{"compound": "monoclinic Sr2ZnUO6", "space_group": "P2_1/c, no. 14", "method": "DFT-r2SCAN", "O 2p orbital occupancy per atom": 4.9, "occupied O 2p band centre relative to the VBM [eV]": -2.21}
{"compound": "monoclinic C10H10Br4Cl2CuN2", "space_group": "C2/c, no. 15", "method": "r2SCAN+rVV10", "C 2p orbital occupancy per atom": 2.6, "occupied C 2p band centre relative to the VBM [eV]": -5.68, "Br 4p orbital occupancy per atom": 5.6, "occupied Br 4p band centre relative to the VBM [eV]": -1.39, "Cl 3p orbital occupancy per atom": 5.0, "occupied Cl 3p band centre relative to the VBM [eV]": -3.66}